Calculations on BaCaOS (space group P63mc) with r2SCAN+D4 yield a static permittivity of 9.4.
With PET-OMAD-S (machine-learned potential), we obtain for CdHg3SSeTe2 (space group Cm) a highest zone-centre vibration of the computed cell of 241.7 cm⁻¹ and an energy of mixing from Cd4SSeTe2 and Hg4SSeTe2 in the P-42m structure of 2.701 meV/atom.
With PBEsol, we obtain for GaPd2Cu (space group Fm-3m) (remark: without LO-TO splitting) a top optical phonon of 208 cm-1.
Calculations on VNi2Ga (space group P4/mmm) with MS0 (remark: doubtful: it includes the strain energy of another functional's geometry) yield an energy of formation of -0.30 eV/atom.
Calculations on tin monosulfide (space group Cmc21) (under biaxial strain of -3% in the (001) plane) with rev-vdW-DF2 yield an energy relative to the unstrained cell of 8.658 meV/atom and a mean in-plane stress, positive in tension of -1.897 GPa.
Calculations on TaTe4 (space group P4/mcc) (+1.6% uniaxial strain along [001]) with r²SCAN yield a lowest optical phonon at the zone centre (negative if imaginary) of 30.64 cm⁻¹.
With WC, we obtain for CuInSSe (space group I212121) a volume of 22.4 Å³/atom.
Calculations on In2GaAsSb2 (space group P-4m2) with PBEsol yield a lowest optical phonon at the zone centre (negative if imaginary) of 32.11 cm⁻¹.